Task: estimate the rev-vdW-DF2 on r²SCAN+rVV10 geometries result for one Kr atom in a-SiN:H with 20 at.% H (Si44N62H26 model) (remark: not checked against measurements; the glass is a bond-switching model).
Answer: E_sol (most stable site, vs. free gas, < 0 if bound, median of 5 cells) 0.53 eV

Task: estimate the rev-vdW-DF2 on r²SCAN+rVV10 geometries result for one Ar atom in HfO2 glass (remark: not checked against measurements; a learned potential made the glass).
Answer: E_sol (most stable site, vs. free gas, < 0 if bound, median of 5 cells) 1.72 eV

Q: What does PBE0-D3(BJ) on r²SCAN+rVV10 geometries give for one H2O molecule in non-crystalline SiO2 of normal mass density from a bond-switching simulation (remark: not checked against measurements; the glass is a bond-switching model)?
A: The E_sol (most stable site, vs. free gas, < 0 if bound, median of 5 cells) is -0.49 eV.

Task: estimate the PBE0-D3(BJ) on r²SCAN+rVV10 geometries result for one H2O molecule in amorphous Sc2O3 (remark: not checked against measurements; a learned potential made the glass; for the intact gas, which may also react with the glass).
Answer: E_sol (most stable site, vs. free gas, < 0 if bound, median of 5 cells) -0.12 eV

Q: What does PBE0-D3(BJ) on r²SCAN+rVV10 geometries give for one CO2 molecule in amorphous SiOCN network in which 11% of the atoms are hydrogen (simulation cell Si40O40N18C10H14) (remark: not checked against measurements; the glass is a bond-switching model; for the intact gas, which may also react with the glass)?
A: The E_sol (most stable site, vs. free gas, < 0 if bound, median of 5 cells) is -0.49 eV.

Q: What does rev-vdW-DF2 on r²SCAN+rVV10 geometries give for one CO molecule in glassy phosphosilicate network of composition Si32P4O74 with 0.125 P atoms per Si (remark: not checked against measurements; the glass is a bond-switching model)?
A: The E_sol (most stable site, vs. free gas, < 0 if bound, median of 5 cells) is -0.26 eV.

Q: What does PBE0-D3(BJ) on r²SCAN+rVV10 geometries give for one H2O molecule in amorphous Ta2O5 (remark: not checked against measurements; a learned potential made the glass; for the intact gas, which may also react with the glass)?
A: The E_sol (most stable site, vs. free gas, < 0 if bound, median of 5 cells) is -0.90 eV.

Q: What does r²SCAN+rVV10 give for one HF molecule in organosilicate glass (SiCOH) with 25% of the bridging O atoms replaced by CH2 (Si32C16O48H32 supercell) (remark: not checked against measurements; the glass is a bond-switching model)?
A: The E_sol (most stable site, vs. free gas, < 0 if bound, median of 5 cells) is -0.59 eV and the energy of solution from the free gas into the most stable site, zero-point energy included (negative if bound, median of 5 simulation cells) is -0.51 eV.

Q: What does r²SCAN on r²SCAN+rVV10 geometries give for one H2 molecule in Si3N4 glass (remark: not checked against measurements; a learned potential made the glass; for the intact gas, which may also react with the glass)?
A: The E_sol (most stable site, vs. free gas, < 0 if bound, median of 5 cells) is 0.18 eV.

Task: estimate the r²SCAN on r²SCAN+rVV10 geometries result for one Ne atom in a-SiC:H (42 at.% H, Si40C44H60) (remark: not checked against measurements; the glass is a bond-switching model).
Answer: E_sol (most stable site, vs. free gas, < 0 if bound, median of 5 cells) -0.01 eV

Q: What does PBE0-D3(BJ) on r²SCAN+rVV10 geometries give for one H2 molecule in amorphous MgSiO3 (remark: not checked against measurements; a learned potential made the glass)?
A: The E_sol (most stable site, vs. free gas, < 0 if bound, median of 5 cells) is -0.16 eV.

Q: What does r²SCAN on r²SCAN+rVV10 geometries give for one Xe atom in a-SiO2 with OH:Si = 1:6 (Si36O75H6 cell) (remark: not checked against measurements; the glass is a bond-switching model)?
A: The E_sol (most stable site, vs. free gas, < 0 if bound, median of 5 cells) is 0.05 eV.

Q: What does rev-vdW-DF2 on r²SCAN+rVV10 geometries give for one CH4 molecule in hydrogenated amorphous carbon with 36 atomic percent hydrogen (simulated as C96H54) (remark: not checked against measurements; the glass is a bond-switching model)?
A: The E_sol (most stable site, vs. free gas, < 0 if bound, median of 5 cells) is -0.27 eV.

Q: What does r²SCAN on r²SCAN+rVV10 geometries give for one H2 molecule in Nb2O5 glass (remark: not checked against measurements; a learned potential made the glass)?
A: The E_sol (most stable site, vs. free gas, < 0 if bound, median of 5 cells) is -0.05 eV.

Task: estimate the rev-vdW-DF2 on r²SCAN+rVV10 geometries result for one HCl molecule in organosilicate glass (SiCOH) in porous form (methyl:Si = 2:3, cell formula Si27C18O45H54) (remark: not checked against measurements; the glass is a bond-switching model).
Answer: E_sol (most stable site, vs. free gas, < 0 if bound, median of 5 cells) -0.44 eV

Q: What does rev-vdW-DF2 on r²SCAN+rVV10 geometries give for one H2O molecule in amorphous hydrogenated silicon-rich nitride (SiN:H) with 13 atomic percent hydrogen (simulation cell Si52N56H16) (remark: not checked against measurements; the glass is a bond-switching model; for the intact gas, which may also react with the glass)?
A: The E_sol (most stable site, vs. free gas, < 0 if bound, median of 5 cells) is -0.54 eV.